Calculated properties

With PBE+rVV10L, we obtain for a (001)-oriented surface of CrB-type CaSi (9.7 Å film) (remark: doubtful: it includes the strain energy of another functional's geometry) a specific surface energy of 0.92 J/m^2.

Calculations on the (10-10) surface of δ′-NbN (P63/mmc) (10.3 Å film) with PBE+D2 (remark: doubtful: it includes the strain energy of another functional's geometry) yield a specific surface energy of 3.01 J/m^2.

Calculations on the (100) surface of Ag3Sn (Pmmn) (4.7 Å film) with PET-OMat-S (machine-learned potential) yield a specific surface energy of 0.54 J/m^2.

Calculations on a (111)-oriented surface of cubic SrF2 (16.6 Å film) with r²SCAN (remark: doubtful: it includes the strain energy of another functional's geometry) yield a specific surface energy of 0.43 J/m^2. In the lab, the (111) surface of SrF2 (Fm-3m) shows a surface energy of 0.42 J/m² (single crystal, (111) face, cleavage).

Calculations on a (010)-oriented surface of IrPtGeSi (#11) (3.6 Å film) with LDA (remark: doubtful: it includes the strain energy of another functional's geometry) yield a specific surface energy of 1.47 J/m^2.

Calculations on a (11-20)-oriented surface of InGaZnO4 (#160) (8.2 Å film) with r²SCAN yield a specific surface energy of 1.25 J/m^2.

With LDA, we obtain for the (110) surface of Li2AgSn (Fm-3m) (8.9 Å film) a specific surface energy of 0.69 J/m^2.

With r²SCAN, we obtain for the (110) surface of β-Zn2V2O7 (C2/m) (15.1 Å film) a specific surface energy of 0.51 J/m^2.

Calculations on a (100)-oriented surface of MgZnO2 (#12) (6.4 Å film) with MACE-MPA-0 (machine-learned potential) yield a specific surface energy of 0.75 J/m^2.

Calculations on the (110) surface of B2 CoAl (Pm-3m) (8.0 Å film) with EAM (force field) yield a specific surface energy of 2.84 J/m^2.

With PET-MAD-S 1.6 (machine-learned potential), we obtain for a (100)-oriented surface of Co2HfSi2 (#139) (7.5 Å film) a specific surface energy of 2.86 J/m^2.

With MACE-MPA-0 (machine-learned potential), we obtain for a (11-20)-oriented surface of Pb3Cd2SeTe4 (#166) (6.6 Å film) a specific surface energy of 0.28 J/m^2.

With PBE, we obtain for a (001)-oriented surface of WCoB (#62) (6.6 Å film) (remark: doubtful: it includes the strain energy of another functional's geometry) a specific surface energy of 4.01 J/m^2.

With revPBE, we obtain for the (100) surface of MnP-type NiSi (Pnma) (10.4 Å film) (remark: doubtful: it includes the strain energy of another functional's geometry) a specific surface energy of 2.05 J/m^2.

With PBE, we obtain for a (11-20)-oriented surface of Cd2ZnS2Se (#156) (4.1 Å film) a specific surface energy of 0.21 J/m^2.

Calculations on a (010)-oriented surface of Pb2ZrTiO6 (#38) (16.0 Å film) with SevenNet-l3i5 (machine-learned potential) yield a specific surface energy of 0.60 J/m^2.

Calculations on a (100)-oriented surface of FeCoB2 (#31) (7.5 Å film) with PBEsol yield a specific surface energy of 3.41 J/m^2.

Calculations on a (100)-oriented surface of Cd5S2Se2Te (#119) (4.3 Å film) with r²SCAN yield a specific surface energy of 0.31 J/m^2.

With LDA, we obtain for a (100)-oriented surface of Cr2AsSb (#31) (3.6 Å film) (remark: doubtful: it includes the strain energy of another functional's geometry) a specific surface energy of 1.00 J/m^2.

Calculations on the (100) surface of Pb3Se2Te (Immm) (4.5 Å film) with PBE (remark: doubtful: the k-mesh, or the interpolation on it, may be too coarse) yield a specific surface energy of 0.16 J/m^2.

With PBE, we obtain for a (11-20)-oriented surface of PdNi (#166) (8.0 Å film) (remark: doubtful: it includes the strain energy of another functional's geometry) a specific surface energy of 1.67 J/m^2.

With MACE-MPA-0 (machine-learned potential), we obtain for a (110)-oriented surface of bcc In (5.4 Å film) a specific surface energy of 0.36 J/m^2. When In (I4/mmm) is measured, the mean surface energy is 0.6 J/m².

Calculations on a (11-20)-oriented surface of CdZnSe2 (#156) (12.4 Å film) with r²SCAN yield a specific surface energy of 0.29 J/m^2.

Calculations on a (100)-oriented surface of Sc5GaN6 (#12) (6.8 Å film) with vdW-DF2 (remark: doubtful: it includes the strain energy of another functional's geometry) yield a specific surface energy of 1.12 J/m^2.

With RPBE+D3, we obtain for a (110)-oriented surface of CuAl (#123) (10.3 Å film) (remark: doubtful: it includes the strain energy of another functional's geometry) a specific surface energy of 1.63 J/m^2.

Calculations on a (010)-oriented surface of LaLuO3 (#11) (5.6 Å film) with PBE yield a specific surface energy of 1.12 J/m^2.

With PET-OMat-S (machine-learned potential), we obtain for a (001)-oriented surface of TiMo2 (#69) (6.6 Å film) a specific surface energy of 2.76 J/m^2.

With PBEsol, we obtain for a (001)-oriented surface of cubic PdSe2 (6.3 Å film) (remark: doubtful: it includes the strain energy of another functional's geometry) a specific surface energy of 0.45 J/m^2.

With PBE, we obtain for a (10-11)-oriented surface of PtTe (#166) (10.1 Å film) (remark: doubtful: it includes the strain energy of another functional's geometry) a specific surface energy of 0.68 J/m^2.

Calculations on a (010)-oriented surface of TiTaO4 (#65) (10.1 Å film) with r²SCAN+rVV10 (remark: doubtful: it includes the strain energy of another functional's geometry) yield a specific surface energy of 0.88 J/m^2.

Calculations on a (111)-oriented surface of Rh (#225) (4.4 Å film) with PBE yield a specific surface energy of 1.99 J/m^2.

Calculations on a (010)-oriented surface of Mg2CdO3 (#71) (6.7 Å film) with PBE yield a specific surface energy of 0.62 J/m^2.